First-principles data

TiRh<sub>4</sub>Ga<sub>3</sub> [P4/mmm, No. 123] was studied in r²SCAN, where its average Ti Bader charge equals 1.54 e, its average Rh Bader charge equals -0.80 e and its average Ga Bader charge equals 0.55 e.
Within r²SCAN, SrPdIn<sub>2</sub>Ge [I4mm, No. 107] is found to have a 11 component of the elastic stiffness tensor in Voigt notation of 101 GPa, a 12 component of the elastic stiffness tensor in Voigt notation of 31.0 GPa, a 13 component of the elastic stiffness tensor in Voigt notation of 56.9 GPa, a 33 component of the elastic stiffness tensor in Voigt notation of 117 GPa, a 44 component of the elastic stiffness tensor in Voigt notation of 28.2 GPa and a 66 component of the elastic stiffness tensor in Voigt notation of 32.9 GPa.
Within r²SCAN, Ca<sub>2</sub>Pd<sub>4</sub>GeSi [P-3m1, No. 164] is found to have an average Ca Bader charge of 1.43 e, an average Pd Bader charge of -0.76 e, an average Ge Bader charge of 0.01 e and an average Si Bader charge of 0.17 e.
Within HSE06, Li2CuAs [P63/mmc] is found to have a calculated energy band gap of 0.0 eV.
Within r2SCAN+rVV10, Rb<sub>3</sub>Tl<sub>2</sub>InCl<sub>6</sub> [C2/m, No. 12] is found to have an average electron effective mass of 0.51 m_e.
RhIn<sub>5</sub> [Pmma, No. 51] was studied in r²SCAN, where its colour parameter L* equals 87, its a* equals 1, its b* (CIELAB color) equals 2 and its chroma C* equals 2.
Within r²SCAN, Bi<sub>2</sub>ZnRhO<sub>6</sub> [R3, No. 146] is found to have a calculated energy band gap of 0.0 eV.
TlF<sub>3</sub> [Pnma, No. 62] was studied in r²SCAN, where its 11 component of the elastic stiffness tensor in Voigt notation equals 162 GPa, its 12 component of the elastic stiffness tensor in Voigt notation equals 67.3 GPa, its 13 component of the elastic stiffness tensor in Voigt notation equals 80.9 GPa, its 22 component of the elastic stiffness tensor in Voigt notation equals 121 GPa, its 23 component of the elastic stiffness tensor in Voigt notation equals 37.2 GPa and its 33 component of the elastic stiffness tensor in Voigt notation equals 82.1 GPa.
Within r²SCAN, Hf<sub>2</sub>TiFe<sub>3</sub> [P4/mmm, No. 123] is found to have an enthalpy of formation of -0.1 eV/atom.
La2Co [C2/m] was studied in r2SCAN+rVV10, where its colour parameter L* equals 81, its a* equals -1, its b* (CIELAB color) equals 0.00 and its chroma C* equals 1.
LaY<sub>2</sub>Au<sub>2</sub>Zn<sub>2</sub>Si<sub>4</sub> [Immm, No. 71] was studied in r²SCAN, where its density of states at the Fermi level equals 0.32 per eV per atom.
LaMg<sub>2</sub>Pd<sub>2</sub> [I4/mmm, No. 139] was studied in r²SCAN, where its R(450 nm) equals 46 %, its R(550 nm) equals 51 %, its R(633 nm) equals 67 % and its R(650 nm) equals 67 %.